Calculated properties

Compound  Space group  Case  Functional  Remark  Most positive stable charge [e]  Lowest charge state that is stable [e]
Si$_{2}$ON$_{2}$ (disilicon dinitride oxide)  Cmc2$_{1}$, no. 36  P dopant on a Si site  HSE  this method missed its lab check  1  -1
MgZnO$_{2}$  Pmc2$_{1}$, no. 26  Sc dopant on a Mg site, ordered alloy  HSE  a further charge may be stable; this method missed its lab check  1  0.00
3C-carborundum  F-43m, no. 216  Mg interstitial  DD-RSH-CAM  a further charge may be stable; a lower state may be missing; this method missed its lab check  2  0.00
Pb$_{2}$ZrTiO$_{6}$ (lead zirconate titanate 50/50)  R3m, no. 160  S dopant on an O site, at the 9b lattice site, whose 1 titanium and 1 zirconium neighbours lie at a mean distance of 2.05 Å  HSE  a further charge may be stable  6  0.00
HfZrO$_{4}$ (hafnium zirconate)  Cmmm, no. 65  C dopant on an O site, 4g site, 1 × Hf + 2 × Zr at avg. 2.10 Å  r²SCAN with HSE06 band edges  a further charge may be stable  4  -2
germanium-I  -  Cu interstitial  r²SCAN with HSE06 band edges  a lower state may be missing; this method missed its lab check  1  0.00
GeSi$_{3}$  P-4m2, no. 115  vanadium dopant on a Ge site, ordered alloy  HSE  this method missed its lab check  0.00  -1
1T-HfS2  P-3m1  Ru on Hf's site  HSE  -  0.00  -2